formula & space group & case & theory & remark & density of electronic states g(E) within roughly 0.4 eV on either side of the Fermi level [states/eV per atom] \\
\hline
Pt (platinum) & Fm-3m & substitutional palladium, substituted fraction x = 1/27 & DFT (PBEsol) & doubtful & 1.547 \\
TiMoS2Se2 & P3m1 & neutral fluorine at an interstitial site, 24-atom simulation cell & rev-vdW-DF2 & - & 0.229 \\